Simulation summary

cubic IrRhHfSc (F-43m) | r²SCAN | reflectivity at 450 nm 33 % | reflectivity at 550 nm 36 % | reflectivity at 633 nm 48 % | reflectivity at 650 nm 51 %
monoclinic C7H7NO (P2_1/c) | r2SCAN+rVV10 | mean atoms-in-molecules (AIM) charge on C 0.29 e | mean atoms-in-molecules (AIM) charge on H 0.08 e | mean atoms-in-molecules (AIM) charge on O -1.24 e | mean atoms-in-molecules (AIM) charge on N -1.38 e
tetragonal GaNi2Sc3 (P4/mmm) | r²SCAN | 4p-projected electron count per Ga site in the occupied bands 2.5 | barycentre of the filled part of the Ga 4p band referenced to the Fermi energy -2.49 eV
C9H9NO2 (P-1) | r2SCAN+rVV10 | mean atoms-in-molecules (AIM) charge on C 0.30 e | mean atoms-in-molecules (AIM) charge on H 0.11 e | mean atoms-in-molecules (AIM) charge on O -1.21 e | mean atoms-in-molecules (AIM) charge on N -1.30 e
rhombohedral ordered Mg0.5Cd0.5O (R3m) | HSE06 | calculated E_gap 2.2 eV
Mn2Fe3Nb(PO4)6 (R3) | r2SCAN+U | ⟨V_Bader⟩(Mn) 11.7 Å^3 | ⟨V_Bader⟩(Fe) 7.5 Å^3 | ⟨V_Bader⟩(Nb) 8.9 Å^3 | ⟨V_Bader⟩(P) 2.8 Å^3 | ⟨V_Bader⟩(O) 15.6 Å^3
orthorhombic Sn3HgCs2S8 (P2_12_12_1) | r2SCAN+rVV10 | 5p-projected electron count per Sn site in the occupied bands 2.0 | 3p-projected electron count per S site in the occupied bands 4.7 | band center ε_3p − E_VBM of occupied S states -1.79 eV
orthorhombic BiRh3La (Imma) | r²SCAN | width of the energy range where the principal components of Re ε differ in sign 0.00 eV | ⟨ε2^inter⟩ (800–2500 nm) 46
LaPdCuSi2 (I-4m2) | r²SCAN | reflectivity at 450 nm 41 % | reflectivity at 550 nm 43 % | reflectivity at 633 nm 46 % | reflectivity at 650 nm 47 %
tetragonal SnNa2GeO5 (P4/nmm) | r²SCAN | density of states effective mass for electrons 0.34 mₑ | effective conduction band density of states (300 K) 4.9e+18 cm⁻³ | energy offset of the second conduction band from the first 1.60 eV | valence-band hole effective mass 19 mₑ | density-of-states mass md* for holes 37 mₑ | valence-band effective DOS at 300 K 5.7e+21 cm⁻³
Cs2U3HfO12 (R-3m) | r²SCAN | calculated min. direct gap (incl. SOC) 1.66 eV
Rb2CuTe2 (C2/m) | r2SCAN+rVV10 | mean atoms-in-molecules (AIM) charge on Rb 0.77 e | mean atoms-in-molecules (AIM) charge on Cu 0.10 e | mean atoms-in-molecules (AIM) charge on Te -0.82 e